Computed values

When a neutral Al vacancy in UPd2Al3 [P6/mmm] (36-atom cell) is calculated with DFT (PBEsol) (remark: not the ground state), the mean outward relaxation of the nearest neighbours around the defect is -0.177 Å and the largest atomic shift in the host crystal is 0.411 Å. When a neutral vacant Si site (Va(Si)) (site 3 of 4) in Si2CGe [Pmc21] (simulation box of 32 atoms) is calculated with r2SCAN meta-GGA (remark: doubtful: a label or description may not fit the structure that was computed), the mean outward relaxation of the nearest neighbours around the defect is 0.343 Å.